According to DFT (LDA), As2P5I3 (Cm, No. 8) (remark: doubtful) has a density of states within about 0.2 eV of the Fermi level of 0.277 states/eV per atom.
According to revPBE, CoSrPO2 (P4/mmm, No. 123) has a density of states within about 0.2 eV of the Fermi level of 0.776 states/eV per atom, a spin polarisation near the Fermi level of -36.95 % and a largest spin moment on one atom of 1.027 μB.
At the DFT (LDA) level, an isolated sheet of VTiS4 shows a density of states within about 0.2 eV of the Fermi level of 0.537 states/eV per atom.
According to PW91, Mo3Ta (P4/mmm, No. 123) has a density of states within about 0.2 eV of the Fermi level of 0.498 states/eV per atom.
At the RPBE level, MnS2 (Pnnm) (+4.5% biaxial strain in the (001) plane) (remark: doubtful) shows a density of states within about 0.2 eV of the Fermi level of 0.293 states/eV per atom.
According to DFT-PBEsol, CoPtFeMn (P4mm, No. 99) (ε = -4.5% along [001], all other strain components zero) has a density of states within about 0.2 eV of the Fermi level of 0.820 states/eV per atom and a largest spin moment on one atom of 3.317 μB.
According to DFT (LDA), Pb3HgSe4 (R3m) (on the lattice of Cd3HgSe4) (remark: doubtful) has a density of states within about 0.2 eV of the Fermi level of 0.299 states/eV per atom.
At the PW91 level, hexagonal SnPt shows a density of states within about 0.2 eV of the Fermi level of 0.400 states/eV per atom and a mean Fermi velocity of 9.113 10⁵ m/s.
At the DFT-PBEsol level, Sn2P (I41/amd, No. 141) ((001) in-plane biaxial strain of +2.25%, no out-of-plane cell relaxation) shows a density of states within about 0.2 eV of the Fermi level of 0.399 states/eV per atom, an energy relative to the unstrained cell of 9.902 meV/atom and a mean in-plane stress, positive in tension of 3.190 GPa.
At the TPSS level, rock-salt VN (Fm-3m, No. 225) shows a density of states within about 0.2 eV of the Fermi level of 0.845 states/eV per atom and a mean Fermi velocity of 4.346 10⁵ m/s.
At the DFT-PBE level, LiInO (P4/mmm, No. 123) (under an applied pressure of 7.5 GPa) shows a density of states within about 0.2 eV of the Fermi level of 0.129 states/eV per atom.
According to r2SCAN+rVV10, Ru2BiScO6 (R3, No. 146) has a density of states within about 0.2 eV of the Fermi level of 0.423 states/eV per atom, a spin polarisation near the Fermi level of -93.78 % and a largest spin moment on one atom of 0.619 μB.